DFT results

[transition-state theory on rev-vdW-DF2//r2SCAN+rVV10] α-cristobalite SiO₂(101) terminated by 4.9 non-geminal single silanol groups per nm², reaction O-SiPh(OMe)2* + H2O → O-SiPh(OH)(OMe)* + MeOH (co-reactant's ligand exchange; following O-H* + SiPh(OMe)3 → O-SiPh(OMe)2* + MeOH; the grafted Si is bonded to one O of the surface), A = 1.63 nm² per surface cell (remark: r2SCAN+rVV10 missed its lab check on barriers; a higher saddle may lie on the way): log10 of the rate of crossing the barrier in s⁻¹ (from the gas at 1 Torr, per free site, 100 °C) = -5.5, log10 of the rate of crossing the barrier in s⁻¹ (from the gas at 1 Torr, per free site, 200 °C) = -4.3, log10 of the rate of crossing the barrier in s⁻¹ (from the gas at 1 Torr, per free site, 300 °C) = -3.5, log10 of the rate of crossing the barrier in s⁻¹ (from the gas at 1 Torr, per free site, 400 °C) = -2.9, log10 of the rate constant of crossing the barrier in s⁻¹ (from the adsorbed state, 100 °C) = -3.5, log10 of the rate constant of crossing the barrier in s⁻¹ (from the adsorbed state, 200 °C) = -0.5
[HSE06 ΔSCF on r2SCAN+rVV10 geometries] Cl–Si(100)(2×1) with one Si–Cl bond per dimer atom, C atom (in C3H6O2; bonded to 2 H and 2 C) of reacted EtCOOH (inserted into a surface Si-Si bond), surface coverage 0.85 nm⁻² (remark: not checked against measurements; other products may be lower): core-level C 1s binding-energy shift (relative to C bonded to 2 H and 2 C in gaseous EtCOOH) = -1.23 eV
[ωB97X-D3(BJ)] the gas-phase abstraction Pt(CH3)2(cod) + H → Pt(CH2)(CH3)(cod) + H2, cod: 1,5-cyclooctadiene: reaction entropy at 298 K and 1 bar = 23.6 J/(mol K), zero-point contribution to the reaction enthalpy = -8.0 kJ/mol
[r2SCAN+rVV10] bare Mo(110), reaction C6H6N* + H2O → aniline + OH* at a full inhibitor layer of aniline (bound by aniline → C6H6N* + ½ H2; 2.6 per nm²), 1.54 nm² cell: Bader charge of the reacting N atom at the transition state = -1.21 e, Bader charge of the reacting O atom at the transition state = -1.22 e, Bader charge of the reacting H atom at the transition state = 0.60 e
[DLPNO-CCSD(T)/CBS//B3LYP-D4 plus ωB97M-V/SMD solvation] Si-O bond-breaking step in wet etching of low-k SiCOH (modeled by the Si(CH₃)₂(OH)-OH cluster) by aqueous HF₂⁻, associative attack at 1 molar etchant, with 3 more water molecules included explicitly (remark: this method missed its lab check; the change with temperature is unreliable): log10 of the Eyring rate per bond in s⁻¹ (80 °C, 1 mol/L of etchant) = 1.9
[PBE0-D3(BJ)] gaseous Si(NMe2)3(OEt): dipole moment = 0.94 D, HOMO energy = -5.91 eV, calculated HOMO-LUMO gap = 5.67 eV, zero-point energy = 842.1 kJ/mol, standard entropy at 298 K = 572 J/(mol K), harmonic wavenumber of the strongest infrared band = 1028 cm-1
[RPBE on rescaled r2SCAN geometries] TaSi2 (P6222) (remark: not checked against measurements): bulk ballistic conductance per area at 300 K (along [11-20]) = 0.370 ×10¹⁵ S/m²
[r2SCAN+rVV10] cation-deficient rocksalt Zn₀.₆₇Mg₀.₃₃O with 8.33% Y and 4.17% compensating vacancies on the cation sublattice, stress-free, Zn₂₆Mg₁₆Y₄O₄₈ SQS supercell, one configuration (remark: not checked against measurements): lattice constant a = 4.295 Å